First-principles data

r²SCAN+rVV10 gives a neutral fluorine interstitial defect in CoPbO6At (P312, #149) (supercell size: 27 atoms) a theoretical largest gap near EF of 0.417 eV and a theoretical HOMO-LUMO gap of 0.000 eV.

r2SCAN meta-GGA predicts that the (10-11) surface of Na2ThAs2 (P-3m1) (10.3 Å film) has a specific surface energy of 1.42 J/m².

r2SCAN meta-GGA predicts that a neutral vacant phosphorus site (next to 1 B) in Ga3Al2B3P8 (P222, #16) (supercell size: 32 atoms) has a largest host-atom relaxation distance of 0.481 Å.

HSE06 hybrid DFT gives La8Al2Sb2Se3S (C2/m, #12) a theoretical band gap of 0.00 eV.

rVV10 gives a two-dimensional crystal of TaNbAgS4 (P3m1, #156) (1 ML) a density of states within about 0.2 eV of the Fermi energy of 0.419 states/eV per atom.

HSE06 hybrid DFT gives CaRhN(110) (P4/mmm, #123) (10.1 Å slab) an electron work function of 3.44 eV.

GGA-PBEsol gives Mn5B2Ga (I4/mcm, #140) a heat of formation of -0.30 eV/atom.

DFT-LDA predicts that BaCo2N2(101) (I4/mcm, #140) (10.0 Å slab) (remark: doubtful: it includes the strain energy of another functional's geometry) has a specific surface energy of 1.34 J/m².

r²SCAN+SOC predicts that Co4Ni5 (I4/mmm, #139) has a density of states within about 0.2 eV of the Fermi energy of 0.905 states/eV per atom, a max. atomic spin moment ms of 1.927 μ_B and a magnitude of the largest atomic orbital magnetic moment of 0.074 μ_B.

r²SCAN+rVV10 predicts that LiMnIrO6(11-20) (P312, #149) (10.0 Å slab) has a magnetization M of 0.44 μB/atom.

WC predicts that Au3InSb (P3m1) has a density of states within about 0.4 eV of the Fermi energy of 0.321 states/eV per atom.

r2SCAN meta-GGA gives a phosphorus substitutional on sulfur (site 1 of 2) in a sheet of Zr3S5Te (substituted fraction x = 1/20) a theoretical largest gap near EF of 1.048 eV and a theoretical HOMO-LUMO gap of 0.000 eV.